Compound	Space group	Theory	Principal EFG component Vzz at the Y site [×10²¹ V/m²]	EFG asymmetry (Y)
monoclinic YAu2Ga3	C2/m	DFT (r2SCAN)	4.57	0.18